[PBEsol] Zr2Pt2GaBi (I-42d), +2% biaxial strain in the (110) plane, other dimensions held: mean electron effective mass = 0.80 m_e
[r2SCAN] Al4Cu2Ag (Cmmm): calculated band gap = 0.00 eV
[BEEF-vdW] Ni4Pd3Mn (Immm): density of states within about 0.2 eV of the Fermi level = 1.143 states/eV per atom, spin polarisation near the Fermi level = -73.02 %, largest spin moment on one atom = 3.834 μB
[r2SCAN] NiPtGe2 (Pm), ε_biax = -1.2% in the (100) plane: volume = 14.8 Å³/atom